| Formula | Space group | Method | Computed smallest direct gap [eV] |
|---|---|---|---|
| TiSiC2 | P3m1 | hybrid DFT (HSE06) | 2.233 |